First-principles data

B1 MgO, pair made of a vacant oxygen site and a sodium atom occupying a magnesium lattice site, minimum-energy configuration at every charge state by hybrid DFT (HSE06) (remark: not checked against measurements) => relaxation volume (charge +1, Fermi level at the valence band top) 8.1 Å³, relaxation volume (charge +1, Fermi level at the conduction band bottom) 18.5 Å³, slope of the formation energy with tensile biaxial strain in the (001) plane (charge +1, Fermi level at the valence band top, minimum over orientations) -167 meV/%, slope of the formation energy with tensile biaxial strain in the (001) plane (charge +1, Fermi level at the valence band top, maximum over orientations) -90 meV/%, slope of the formation energy with tensile strain under uniaxial stress along [110] (charge +1, Fermi level at the valence band top, minimum over orientations) -80 meV/%, slope of the formation energy with tensile strain under uniaxial stress along [110] (charge +1, Fermi level at the valence band top, maximum over orientations) -43 meV/%
beta-Si3N4, pair made of a vacant nitrogen site and antisite silicon on the nitrogen sublattice, minimum-energy configuration at every charge state by DD-r2SCAN (remark: not checked against measurements) => relaxation volume (charge -2, Fermi level at the valence band top) 10.6 Å³, relaxation volume (charge -2, Fermi level at the conduction band bottom) 6.1 Å³, slope of the formation energy with tensile biaxial strain in the (001) plane (charge -2, Fermi level at the valence band top) -111 meV/%, slope of the formation energy with tensile strain under uniaxial stress along [100] (charge -2, Fermi level at the valence band top, minimum over orientations) -158 meV/%, slope of the formation energy with tensile strain under uniaxial stress along [100] (charge -2, Fermi level at the valence band top, maximum over orientations) 145 meV/%